{"formula": "monoclinic KLaSiS₄", "sg": "P2₁/m", "case": "ε_biax = +2.4% in the (001) plane, all other strains zero", "xc": "DFT-PBEsol", "energy relative to the unstrained cell [meV/atom]": 5.867, "mean in-plane stress, positive in tension [GPa]": 1.553}
{"formula": "tetragonal Ba₃ZrTi₂O₉", "sg": "P4mm", "case": "under uniaxial strain of +1.2% in the [100] direction", "xc": "rigid-ion Morse (force field)", "remark": "doubtful", "energy relative to the unstrained cell [meV/atom]": 1.315, "uniaxial stress, positive in tension [GPa]": 2.535}
{"formula": "HfZr2TiO8", "sg": "Cm", "case": "-1.2% uniaxial strain along [100]", "xc": "DFT-PBEsol", "energy relative to the unstrained cell [meV/atom]": 0.644, "uniaxial stress, positive in tension [GPa]": -1.176}
{"formula": "zinc-blende BP", "case": "(110) in-plane biaxial strain of -1.2%", "xc": "DFT-PBEsol", "energy relative to the unstrained cell [meV/atom]": 4.777, "mean in-plane stress, positive in tension [GPa]": -5.493}
{"formula": "orthorhombic WMo₃Te₈", "sg": "Imm2", "case": "under uniaxial strain of -1.5% in the [100] direction", "xc": "rev-vdW-DF2", "energy relative to the unstrained cell [meV/atom]": 2.271, "uniaxial stress, positive in tension [GPa]": -1.910}
{"formula": "rhombohedral SnSi₅C₆", "sg": "R3", "case": "uniaxial strain ∥ [11̄00]: -2.25%, transverse dimensions constant", "xc": "DFT-PBE", "energy relative to the unstrained cell [meV/atom]": 8.314, "uniaxial stress, positive in tension [GPa]": -10.36}
{"formula": "rhombohedral InAlO₃", "sg": "R3c", "case": "(0001) in-plane biaxial strain of +2.25%", "xc": "SevenNet-0 (machine-learned potential)", "energy relative to the unstrained cell [meV/atom]": 12.78, "mean in-plane stress, positive in tension [GPa]": 8.410}
{"formula": "hexagonal HfSiC₂", "sg": "P6₃mc", "case": "under uniaxial strain of -1.5% in the [112̄0] direction", "xc": "DFT-PBEsol", "energy relative to the unstrained cell [meV/atom]": 2.197, "uniaxial stress, positive in tension [GPa]": -3.604}
{"formula": "orthorhombic SiC", "sg": "Amm2", "case": "(001) in-plane biaxial strain of +2%", "xc": "non-SCC DFTB (tight binding)", "energy relative to the unstrained cell [meV/atom]": 10.73, "mean in-plane stress, positive in tension [GPa]": 7.290}
{"formula": "monoclinic InGa₃Sb₄", "sg": "Pm", "case": "under uniaxial strain of -4.5% in the [001] direction", "xc": "DFT-PBE", "energy relative to the unstrained cell [meV/atom]": 13.43, "uniaxial stress, positive in tension [GPa]": -3.011}
{"formula": "monoclinic CrPtO₂", "sg": "C2/m", "case": "ε_biax = +2% in the (010) plane, all other strains zero", "xc": "CHGNet 0.3.0 (machine-learned potential)", "remark": "doubtful", "energy relative to the unstrained cell [meV/atom]": 10.07, "mean in-plane stress, positive in tension [GPa]": 7.054}
{"formula": "Sn2PtS5Se", "sg": "P3m1", "case": "+1% uniaxial strain along [0001]", "xc": "r2SCAN+rVV10", "remark": "doubtful: it includes the strain energy of another functional's geometry", "energy relative to the unstrained cell [meV/atom]": -1.806}
{"formula": "tetradymite-type Sb2SeTe2", "sg": "R-3m", "case": "+1.5% uniaxial strain along [11-20]", "xc": "PBE+D3(BJ)", "energy relative to the unstrained cell [meV/atom]": 1.192, "uniaxial stress, positive in tension [GPa]": 0.859}
{"formula": "rhombohedral BaSrTi₂O₆", "sg": "R3m", "case": "(0001) in-plane biaxial strain of -1%", "xc": "DFT-PBEsol", "energy relative to the unstrained cell [meV/atom]": 2.998, "mean in-plane stress, positive in tension [GPa]": -3.690}
{"formula": "chalcopyrite AgAlTe₂", "case": "under uniaxial strain of +1.5% in the [100] direction", "xc": "DFT (LDA)", "energy relative to the unstrained cell [meV/atom]": 0.715, "uniaxial stress, positive in tension [GPa]": 0.532}
{"formula": "trigonal In₃Al₃N₅P", "sg": "P3m1", "case": "(0001) in-plane biaxial strain of +0.8%", "xc": "DFT (r2SCAN)", "remark": "doubtful", "energy relative to the unstrained cell [meV/atom]": 0.904}
{"formula": "rutile SnO₂", "case": "shear strain of +2.4% between the [001] and [100] directions", "xc": "DFT (LDA)", "energy relative to the unstrained cell [meV/atom]": 2.003, "shear stress [GPa]": 2.252}
{"formula": "rhombohedral Ge₃Si₅C₅Sn₃", "sg": "R3m", "case": "(0001) in-plane biaxial strain of +3%", "xc": "PET-OMat-S (machine-learned potential)", "energy relative to the unstrained cell [meV/atom]": 18.04, "mean in-plane stress, positive in tension [GPa]": 5.665}
{"formula": "tetragonal Ba₂TiSnO₆", "sg": "P4/mmm", "case": "(110) in-plane biaxial strain of -3%", "xc": "DFT-PBE", "remark": "doubtful", "energy relative to the unstrained cell [meV/atom]": 27.35}
{"formula": "trigonal Al₃NPAs", "sg": "P3m1", "case": "under uniaxial strain of +2.4% in the [0001] direction", "xc": "PET-OMat-S+D3(BJ) (machine-learned potential)", "energy relative to the unstrained cell [meV/atom]": 5.461, "uniaxial stress, positive in tension [GPa]": 4.165}
{"formula": "hexagonal TaPbSe₂", "sg": "P6̄m2", "case": "under uniaxial strain of -3% in the [112̄0] direction", "xc": "DFT-PBEsol", "remark": "doubtful", "energy relative to the unstrained cell [meV/atom]": 8.329}
{"formula": "CdHgTe2", "sg": "P3m1", "case": "-3% uniaxial strain along [11-20]", "xc": "DFT (LDA)", "energy relative to the unstrained cell [meV/atom]": 3.945, "uniaxial stress, positive in tension [GPa]": -1.266}
{"formula": "rhombohedral RuCo₃Si₈", "sg": "R3̄m", "case": "uniaxial strain ∥ [11̄00]: +2.4%, transverse dimensions constant", "xc": "PET-OMat-S (machine-learned potential)", "energy relative to the unstrained cell [meV/atom]": 4.437, "uniaxial stress, positive in tension [GPa]": 4.312}
{"formula": "La2Pt3Pd3", "sg": "P-4m2", "case": "-1% biaxial strain in the (100) plane", "xc": "DFT (LDA)", "energy relative to the unstrained cell [meV/atom]": 2.135, "mean in-plane stress, positive in tension [GPa]": -1.993}